Simulation summary

When B5N4P [R3m] (-4.5% biaxial strain in the (0001) plane, other dimensions held) is calculated with GFN1-xTB (tight binding), the density of states within about 0.2 eV of the Fermi level is 0.103 states/eV per atom, the energy relative to the unstrained cell is 75.08 meV/atom and the mean in-plane stress, positive in tension is -39.78 GPa.

We ran PBE+D3(BJ) on AuGaSeTe [P-3m1] and found that its density of states within about 0.2 eV of the Fermi level is 0.626 states/eV per atom.

When FeCoO2 [P4/mmm] is calculated with GGA-PBE (remark: not the ground state), the density of states within about 0.2 eV of the Fermi level is 0.811 states/eV per atom, the mean Fermi velocity is 1.408 10⁵ m/s, the spin polarisation near the Fermi level is -87.76 % and the largest spin moment on one atom is 3.527 μB.

We ran GGA-PBEsol on B11 TiAg [P4/nmm] (+0.75% uniaxial strain along [100]) and found that its density of states within about 0.2 eV of the Fermi level is 0.445 states/eV per atom, its mean Fermi velocity is 4.112 10⁵ m/s, its energy relative to the unstrained cell is 0.330 meV/atom and its uniaxial stress, positive in tension is 1.147 GPa.